Calculated properties

## the transition state for diffusion of N into the Mo/Si-terminated tetragonal MoSi2(110) surface, the most weakly bound atom of an adsorbed layer of 9.3 N atoms/nm² (5 per cell), with the others left on the surface, between its most stable site up to 2.15 Å deep and that 2.15 to 4.3 Å deep
rev-vdW-DF2 results
remark: the layer reconstructs the surface, and other reconstructions may be lower
vertical offset of N above the highest atoms of the clean substrate: -1.87 Å
d_min(N–Si): 1.72 Å
d_min(N–Mo): 2.24 Å
nearest-neighbor N–N distance between this atom and the rest of the layer: 3.07 Å
Bader net atomic charge Q(N): -1.91 e

## fully strained Al0.25Ga0.75N on (0001) GaN, added O atom (bonded to 4 Ga at 2.03 to 2.06 Å; 1.6 Å into the GaN from the interface at the Ga face (0001) of GaN) at an N vacancy with added O (charge +1; 1.6 Å into the GaN from the interface at the Ga face (0001) of GaN) in a stack
DFT-HSE06 results
remark: one small model of the interface; the alloy is an ordered stand-in
net charge on O from ground-state IAO population analysis: -0.70 e

## Al3Ir (space group P6_3/mmc, no. 194), freestanding [2-1-10]-oriented nanowire, 0.6 nm in diameter,, 8-atom Al6Ir2 repeat unit, axial transport at 300 K
RPBE on rescaled r2SCAN geometries results
remark: not checked against measurements
ballistic conductance at E − EF = -0.2 eV: 2.82 G₀
ballistic conductance at E − EF = -0.1 eV: 3.08 G₀
ballistic conductance at E − EF = +0.1 eV: 3.00 G₀
ballistic conductance at E − EF = +0.2 eV: 3.01 G₀

## ZrSi2 (space group Cmcm), free-standing 4.71 nm thick (010) film, 31 atomic layers, both faces Si-terminated and cut 2.14 Å above the next Zr layer
PBEsol on rescaled r2SCAN geometries results
remark: not checked against measurements
E − E_bulk per atom (0 K, μ of excess atoms set to that of diamond-cubic Si): 0.082 eV/atom
surface energy per nominal area at 0 K (excess atoms referenced to diamond-cubic Si): 1.89 J/m2

## Si(100)-(2×1) with the dangling bond of each dimer atom saturated by H, gain peak (mostly the C-C stretch of CH3 bonded to C) in the infrared difference spectrum (after less before, reacting groups only, field normal to the surface, 20 cm-1 line width) of the step Si-H* + Mo(NtBu)2(NMe2)2 → Si-Mo(NtBu)2(NMe2)* + HNMe2, 1.2 nm² supercell
r2SCAN+rVV10 results
remark: not checked against measurements; the product may have lower forms
per-cell gain in infrared absorption intensity, given as that of one equally tall line: 10 km/mol

## cleavage of Al(CH3)2Cl2* into Al(CH3)2Cl* + Cl* on a D0₂₃ ZrAl3(110) slab terminated by Al
rev-vdW-DF2 results
remark: this method puts whole depositions too far uphill
ΔE_rxn (species adsorbed separately): -0.40 eV

## amorphous InGaZnO_x (In/Ga/Zn molar ratio 2/1/3), In atom (with a share of the trapped electrons; neighbours O at 2.16, 2.17, 2.25, 2.26 and 2.61 Å; nearest metal Zn at 2.62 Å; 2.06 Å from the defect) at an O vacancy (charge 0; the missing O was bonded to 2 In and 1 Zn; nearest metals Zn at 1.3 Å, In at 2.1 Å, In at 2.2 Å, Ga at 2.9 Å and Ga at 3.0 Å)
DFT-r2SCAN results
remark: a learned potential made the glass
s-electron gain inside the atomic sphere vs. the same atom with no defect: 0.12

## the reaction MoO2Cl2* → MoO2Cl* + Cl* on Si-terminated Mo3Si(110) precovered with 7.4 Cl per nm², 1.35 nm² cell
harmonic transition-state theory on r2SCAN+rVV10//rev-vdW-DF2 results
remark: the same calculation in rev-vdW-DF2 missed its lab check on clean surfaces' barriers; the barrier may be too high, as the path starts above the reactants' lowest state; the layer rearranges into a higher form than its reference, and a lower one may exist; the saddle is mainly another motion than the bond's breaking; may be too fast, as any rise to the separated fragments isn't counted
log10 of the reactive sticking probability at 300 °C, assuming no blocking by the layer: -10.2

## zirconium silicate (space group I4_1/amd, no. 141), N-on-O substitution complexed with a La-on-Zr substitution, charge +1, spin 1/2, about C1 symmetry, nucleus: La with 7 O at 2.29 to 2.47 Å and 1 N at 2.64 Å, part of the defect, 2.64 Å from the atom with the most spin
DFT-HSE06 results
remark: a lower, rearranged state exists; the isotropic part lacks core polarization
¹³⁹La isotropic hyperfine coupling constant: 39.1 MHz
lanthanum-139 axial hyperfine parameter b (with A∥ = a + 2b): 23.7 MHz

## the aqueous cleavage of the Si-O bond of Si(OH)2F-OSi(OH)3 (a cluster model of SiO2) by HF, no further explicit waters, etchant at 1 mol/L, associative path
DLPNO-CCSD(T)/CBS//B3LYP-D4 plus ωB97M-V/SMD solvation results
remark: this method missed its lab check
ΔG of the reactant complex vs. separated reactants (25 °C): 6.4 kJ/mol
first transition-state free energy with respect to infinitely separated reactants (silicon–fluorine bond formation and hydrogen transfer, 25 °C): 102.1 kJ/mol
ΔG of the adduct intermediate with respect to the separate reactants at 25 °C: 4.5 kJ/mol
Gibbs energy of the Si–O cleavage/H-transfer transition state TS2 at 25 °C relative to the reactants at infinite separation: 104.7 kJ/mol
ΔGPC relative to isolated reactants (T = 25 °C): -6.5 kJ/mol

## Ge(100)-(2×1), with one OH and one H on each dimer, and every OH on the same side of the row, gain peak (mostly the antisymmetric deformation of CH3 bonded to Si) in the infrared difference spectrum (after less before, reacting groups only, field normal to the surface, 20 cm-1 line width) of the step O-H* + SiMe3(NMe2) → O-SiMe3* + HNMe2, 1.3 nm² cell
r2SCAN+rVV10 results
remark: not checked against measurements; the product may have lower forms
per-cell gain in infrared absorption intensity, given as that of one equally tall line: 4.3 km/mol

## Al(111) (clean surface), ordered monolayer of the alkyne C8H6 (R-C≡CH → RCC* + ½ H2, R = phenyl), molecules packed at 4.15 per nm², 2 to a cell
rev-vdW-DF2 results
remark: not checked against measurements
work function of the surface without the monolayer: 4.23 eV

## initially bare rutile GeO2(110), after adsorbing 2.8 HCl per nm², reaction HCl(g) → HCl(surface, split or whole), 1.07 nm² cell
RPBE//r2SCAN+rVV10 results
remark: not checked against measurements; sensitive to the slab's thickness
mean energy of reaction for building up this coverage from zero: -0.89 eV
ΔEr averaged over the coverage interval starting at 1.9 nm⁻² and ending at this coverage: -0.84 eV

## non-crystalline Ti30Al45N25, melt-quench model, fixed atomic positions
PBEsol + Kubo-Greenwood results
remark: the same calculation in r2SCAN missed its lab check on glasses; its elements have begun to separate, so it may depend on the cell's size; a learned potential made the glass
residual electrical resistivity: 189 μΩ·cm

## PCl3 adsorbed on bare cubic TaN(100), distorted, coverage 0.65 per nm², reacted: split into P (on N and Ta) and 3 × Cl (on Ta), 3 P-Cl bonds opened
rev-vdW-DF2 results
remark: the thin slab distorts; the surface is metastable, as it has a lower form
d_min(Cl_ads-Ta_surf): 2.35 Å

## α-Al2O3(0001), hydroxylated, 15.3 bridging OH groups/nm², reaction O-H* + MoF6 → O-MoF5* + HF (first ligand exchange), surface cell area 1.37 nm²
rev-vdW-DF2//r2SCAN+rVV10 results
remark: r2SCAN+rVV10 missed its lab check on barriers
backward barrier, largest climb from a minimum to a saddle: 0.81 eV

## tetragonal W2N of β-Mo2N type, bare (001) surface, ordered monolayer of the amine C12H27N (R-NH2 → RNH2*, R = dodecyl)
r2SCAN+rVV10 on rev-vdW-DF2 geometries results
remark: not checked against measurements; the uncoated surface has a lower, rebuilt form; a small difference, which magnifies errors
reaction energy ΔEr per molecule inserted into the monolayer (from 3.64 to 5.46 molecules/nm², negative if downhill): -2.0 eV

## GaSb (space group F-43m), recoiling Sb atom, bonded to 4 Ga, 144-atom cell at 0 K, kicked about 3° off [111], 68° from pointing at a bonded neighbour, on a line that passes 2.3 Å from the Ga atom 4.5 Å ahead
r2SCAN molecular dynamics results
remark: not checked against measurements; from the kinematics of one head-on collision with a free atom
minimum incident Xe ion energy to transfer the threshold displacement energy (any surviving defect): 11.4 eV
minimum incident electron energy to transfer the threshold displacement energy (any surviving defect): 442 keV

## surface reaction HfBr4* + SiCl3* → HfBr3* + SiBrCl3* on the Si-terminated HfSi(210) surface (axes b < c < a)
harmonic transition-state theory on RPBE//rev-vdW-DF2 results
remark: only an estimate, as no saddle converged
lg(kf/s⁻¹) at 200 °C, site-normalised, unit coverages: -5.6
lg(kf/s⁻¹) at 300 °C, site-normalised, unit coverages: -2.3
lg(kf/s⁻¹) at 400 °C, site-normalised, unit coverages: 0.0
log10 of the reverse rate constant in s⁻¹ at 300 °C, per site at unit coverages: 11.8

## ordered GeSe0.75S0.25 (space group P-1, no. 2), interstitial Mo, ordered alloy
DD-RSH-CAM results
remark: a lower state may be missing; less sure for a partly filled d or f shell; a charge may not be stable; this method missed its lab check
(0/-) level relative to the valence band maximum: 1.06 eV
(0/-) level's depth below the conduction band minimum: 0.36 eV
(-/2-) level relative to the valence band maximum: 1.16 eV
(-/2-) level's depth below the conduction band minimum: 0.26 eV

## bare (10-10) surface of GaN, band of the torsion of CH3 bonded to Si (one mode per cell) at the reacting site after the step SiMe3(NMe2) → SiMe3* + NMe2*, 1.0 nm² supercell
rev-vdW-DF2 results
remark: the product may have lower forms
harmonic frequency: 315 cm⁻¹

## initially bare Nb(110), after adsorbing 3.3 N per nm², removal of one surface atom as Nb(g), 0.92 nm² cell
r2SCAN+rVV10 results
remark: not checked against measurements; an upper bound
removal energy at the easiest site found, with any ligands taken from the surface: 8.15 eV

## reaction ScCp2Cl(g) + 5/2 SiH2Cl2(g) → ScSi(s) + 3/2 SiCl4(g) + 2 CpH(g) + 3/2 H2(g)
rev-vdW-DF2 results
remark: this method missed its lab check, putting depositions too far uphill
ΔE_elec of reaction: 1.65 eV
Gibbs reaction energy at 200 °C, all gases at 1 bar each: 0.98 eV
Gibbs reaction energy at 300 °C, all gases at 1 bar each: 0.84 eV
Gibbs reaction energy at 400 °C, all gases at 1 bar each: 0.70 eV

## β-gallium oxide (space group C2/m, no. 12), Sb-on-Ga substitution, Ga sublattice position coordinated by 6 O atoms, mean separation 2.00 Å, total spin magnetization 1 μB (charge state +1), 0 μB (charge state 0)
DD-r2SCAN + one-dimensional multiphonon theory with HSE06 coupling results
remark: one charge is never the lowest (negative U); from an extrapolated curve; near or past the s-wave limit, so it only shows fast capture; such values missed their lab check badly, and real capture can be far faster
direct multiphonon-emission cross section for conduction-band electron capture at room temperature, q = +1: 2.1e-12 cm²